1. the reaction Ti(N(CH3)2)3(Cp)* → Ti(cyclo[CCHCHCHCH])(N(CH3)2)3* + H* on Al-terminated Al3Ti(110): harmonic transition-state theory on optB88-vdW//rev-vdW-DF2 (remark: the same calculation in rev-vdW-DF2 missed its lab check on barriers) log10 of the forward rate constant in s⁻¹ (200 °C) 1.5, log10 of the forward rate constant in s⁻¹ (300 °C) 3.4, log10 of the forward rate constant in s⁻¹ (400 °C) 4.8, log10 of the backward rate constant in s⁻¹ (300 °C, per site at unit coverages) 2.5, log10 of the reaction probability per collision from the gas (300 °C) -6.8
2. hexagonal GaN, vacancy-Li pair (V(N)–Li(Ga)), net spin 1 μB at charge 0 and 0 μB at charge -1, in a metastable form at charge -1: HISS (remark: one charge is never the lowest (negative U); this method missed its lab check) transition level above valence band (0/-1) 1.70 eV, transition level below conduction band (0/-1) 2.35 eV
3. clean Co(0001) surface, reaction Ta(NMe2)5 → C10H29N5Ta* + H* (by C-H scission; Ta(NMe2)5 = pentakis(dimethylamido)tantalum), 0.84 nm² cell, gas at 10 Pa: transition-state theory on optB88-vdW//r²SCAN+rVV10 (remark: r2SCAN+rVV10 missed its lab check on sticking probabilities; crowded by its periodic images) Arrhenius activation energy of the reaction from the adsorbed state (250 °C) 0.39 eV, log10 of the rate constant of the reaction from the adsorbed state in s⁻¹ (250 °C) 8.8, log10 of the reverse rate constant in s⁻¹ (250 °C) 8.5, log10 of the reaction probability per collision (250 °C) 0.0
4. amorphous In-Zn mixed oxide with a molar In-to-Zn ratio of 2:1, O atom (bonded to 2 In and 2 Zn at 2.01 to 2.32 Å), defect-free, quenched sample 1: LAK on r²SCAN geometries (remark: such values missed their lab check; a learned potential made the glass) quadrupole coupling C_Q of ¹⁷O 2.51 MHz
5. amorphous In-Ga-Zn-O (In:Ga:Zn = 1:1:2), O atom (neighbours Ga at 1.84 Å (which has 4 O), Zn at 2.03 Å (4 O), In at 2.22 Å (5 O), Zn at 2.25 Å (4 O); 3.79 Å from the defect) at an O vacancy holding one H (charge -1; as H on metal; the missing O was bonded to 2 In and 2 Zn; nearest metals Zn at 1.6 Å, In at 1.9 Å, Zn at 2.3 Å, In at 2.8 Å and Zn at 3.5 Å): LAK ΔSCF on r²SCAN geometries (remark: not checked against measurements; a learned potential made the glass; metals trap two of the electrons, and in HSE06 such forms are almost never as stable as charge +1; without the cell's charged background, about 0.2 eV higher per unit of positive charge) core-level O 1s binding-energy shift (relative to its element's mean in the defect-free film) 0.39 eV
6. the reaction Ru(acac)3* → Ru(CH3C(O)CHC(CH2)O)(acac)2* + H* on Ru(10-11), acac: acetylacetonate: optB88-vdW//rev-vdW-DF2 (remark: this method puts whole depositions too far uphill; close to its periodic image, so may depend on the cell's size) reaction energy (each species adsorbed separately) -0.67 eV
7. gas-phase dissociative electron attachment e⁻ + TaMe3 → TaMe2 + CH3⁻: CCSD(T)//ωB97X-D3(BJ) (remark: not checked against measurements; a ground state's spin is unsure; spin-contaminated) thermochemical threshold energy at 0 K 3.05 eV
8. amorphous Al₂O₃ with 7.2 OH/nm², reaction O-H* + Mo(cht)(CO)3 → O-Mo(CO)3(cht·H)* (Mo(cht)(CO)3 = tricarbonyl(cycloheptatriene)molybdenum), 1.11 nm² cell, gas at 10 Pa: transition-state theory on r²SCAN+rVV10 (remark: this method missed its lab check on sticking probabilities; a lower path may exist; one patch of a glass that a learned potential made; the slab has a lower form; with estimated vibrations) log10 of the prefactor of the reaction from the adsorbed state in s⁻¹ (250 °C) 12.8, log10 of the rate constant of the reaction from the adsorbed state in s⁻¹ (250 °C) 0.0
9. gaseous ZnCl(hfac), name: chloro(hexafluoroacetylacetonato)zinc: PBE0-D3(BJ)//ωB97X-D3(BJ) (remark: not checked against measurements) vertical ionization energy 10.30 eV, adiabatic ionization energy 9.98 eV, vertical electron affinity 1.79 eV, adiabatic electron affinity 2.29 eV, anion vertical detachment energy 2.76 eV
10. bare W(110), reaction Mo(CO)6 → Mo(CO)5* + CO* at a full inhibitor layer of pyridine (bound by pyridine → C5H4N* + ½ H2; 4.7 per nm²), less one molecule per cell,, 1.48 nm² cell: r²SCAN+rVV10 (remark: not checked against measurements; from a constrained structure, not a true saddle; other bonds change too; the inhibitors move aside, over an unknown barrier; the top may be a constrained point on the way into the layer) transition-state energy (relative to the separated reactants) -0.52 eV, shift of the transition-state energy by the inhibitor (inhibited less uninhibited surface, each at its best site) 5.09 eV
11. an extra Rh atom in amorphous Si3N4, charge +2, Fermi level at mid-gap, mean over cells' lowest sites: HSE06 on r²SCAN geometries (remark: not checked against measurements; a learned potential made the glass; the guest binds to a flaw of the glass in some cells) solution energy (against a free Rh atom) -1.49 eV
12. gaseous CF2ICF2: ωB97M-V//ωB97X-D3(BJ) (remark: not checked against measurements) adiabatic ionization energy 8.46 eV
13. α-AlF3 [R-3c], Ni on Al's site: HSE06 distance from the Ni atom to its nearest neighbour, F (charge +1) 1.76 Å, displacement of the Ni atom from the lattice site (charge +1) 0.00 Å, distance from the Ni atom to its nearest neighbour, F (charge 0) 1.87 Å, displacement of the Ni atom from the lattice site (charge 0) 0.00 Å, distance from the Ni atom to its nearest neighbour, F (charge -1) 1.95 Å, displacement of the Ni atom from the lattice site (charge -1) 0.00 Å
14. slab of hexagonal wurtzite Al₀.₆₇Sc₀.₃₃N(0001) in contact on both sides with the (0001) surface of short-circuited ruthenium electrodes, 6 cation planes thick, ordered alloy with zigzag chains of the rarer cation, hcp Ru strained to fit the film, abrupt single-domain model: PBEsol on r²SCAN+rVV10 geometries (remark: the same calculation in HSE06 missed its lab check; the film is so thin that its interfaces distort its middle) electron barrier (interface that the polarization points away from) 0.99 eV, electron barrier (interface that the polarization points toward) 1.48 eV, hole barrier (interface that the polarization points away from) 1.76 eV, hole barrier (interface that the polarization points toward) 1.27 eV
15. atomic Se (one atom) on free-standing graphene with a single-ring hexavacancy lined by 6 N atoms in place of its rim carbons: r²SCAN+rVV10 (remark: barely checked against measurements) binding energy (at its deepest site, against the free atom, positive if bound) 1.75 eV
16. bare wurtzite ZnO(10-10), top Zn atom (originally bonded to 3 O) carrying 2 Cl and 1 N2H4 (the surface has 2 H on its O atoms), 1.34 nm² cell: r²SCAN+rVV10 (remark: a state may be metastable) Bader charge of the Zn atom 1.30 e, total Bader charge of the ligands -1.15 e, outward displacement of the Zn atom 0.50 Å, length of the Zn atom's shortest bond to the surface 1.94 Å, number of the Zn atom's remaining bonds to the surface 2
17. free-standing (100) slab of antipolar orthorhombic (Pbca) ZrO₂ with 2 cation layers, indexed on a 10.1 × 5.3 × 5.1 Å cell, bare: r²SCAN+rVV10 (remark: this method missed its lab check) change from the bulk in the spacing between cation layers 1 and 2 (counted from the surface, mean of both faces) -6.8 %
18. SiCl₂ adsorbed on Rh(211) with an Si precoverage of 23.4 nm⁻², 1.07 nm² cell: RPBE//rev-vdW-DF2 (remark: the same calculation in rev-vdW-DF2 missed its lab check on clean surfaces; the surface itself rearranges; the layer rearranges into a lower form than its reference; an adsorbed state may be short-lived; the layer has a lower arrangement that the search missed) adsorption energy (negative if bound) 0.16 eV, change in adsorption energy from the clean surface (positive if weaker) 2.97 eV
19. the reaction Al(CH3CH(CH2)CH3)2(CH3CH(CH3)O)* → Al(CH3CH(CH2)CH3)2* + CH3CH(CH3)O* on Al-terminated γ-TiAl(110): rev-vdW-DF2 (remark: this method puts whole depositions too far uphill) reaction energy (each species adsorbed separately) 0.18 eV
20. pair of neutral Mn and Sr atoms in vacuum, lowest electronic state found, spin-unrestricted: scalar-relativistic Hartree-Fock (remark: unlike r2SCAN's) net number of unpaired spins (0.3 Å apart) 3, net number of unpaired spins (1.3 Å apart) 3, net number of unpaired spins (1.4 Å apart) 3, net number of unpaired spins (1.5 Å apart) 3, net number of unpaired spins (2.2 Å apart) 7, net number of unpaired spins (2.4 Å apart) 7
21. amorphous HfO2 between TaN(001) electrodes with 4.8 more O per nm², N atom (bonded to 5 Ta at 2.15 to 2.36 Å; in the electrode's outer plane) in a stack: LAK ΔSCF on r²SCAN geometries (remark: atoms' shifts narrowly missed their lab check; one small model of the interface; the stack has a lower, rebuilt form) core-level N 1s binding energy (from the Fermi level, calibrated to one measured line) 397.24 eV, core-level N 1s binding-energy shift (relative to the mean line inside the electrode) -0.73 eV
22. gas-phase reaction Ge(nBu)Cl3 → GeCl3 + nBu: ωB97M(2)//PBE0-D3(BJ) bond dissociation enthalpy at 298 K 332.9 kJ/mol
23. Si vacancy (V_Si) near the interface of a coherent Si₀.₇₅Ge₀.₂₅ film on Si(001), 7.5 Å into the Si from interface 1, at a site bonded to 4 Si: HSE06 (remark: one site in one model; shallow levels aren't counted) stable charge with the Fermi level at the VBM of Si0.75Ge0.25 0.00 e, stable charge with the Fermi level at the CBM of Si0.75Ge0.25 -2 e
24. HF attack on a Sn(OH)₃-OSn(OH)₃ cluster representing SnO₂ with Sn–O bond rupture in aqueous medium, 4 further explicit waters, etchant at 1 mol/L, a path on which the metal first binds the new group: LC-ωPBE-D3(BJ)/SMD//B3LYP-D4 (remark: this method missed its lab check; the change with temperature is unreliable; the metal has fewer neighbors than in many solids, so may react far more easily than its film; the metal may hold too few waters; ωB97M-V's barriers on metals are below measured ones; forms with a further bridge, which can be much lower, were left out) log10 of the Eyring rate per bond in s⁻¹ (80 °C, 1 mol/L of etchant) 3.9